Simulation summary

BaMo4N6 (space group Pmm2) was studied in r2SCAN meta-GGA, where its ΔHf equals -0.75 eV atom⁻¹.
InGa3(BO3)4 (space group R-3) was studied in r2SCAN+rVV10, where its m*_DOS,e equals 0.57 m_e, its valence-band DOS effective mass equals 16.33 m_e, its closest approach in energy of the next band to the lowest conduction band in the vicinity of the CBM equals 0.75 eV, its m*e along the lightest axis equals 0.44 m_e, its maximum directional electron effective mass equals 0.99 m_e and its absolute CBM offset between spin channels equals 0.00 eV.